Calculated properties

DFT-PBEsol run on alpha-cesium lead bromide, -2.4% uniaxial strain along [111] finished: calculated direct band gap = 1.292 eV
PET-OMAD-S (machine-learned potential) run on In3SbBi2 (P3m1) finished: formation enthalpy = 0.01 eV atom⁻¹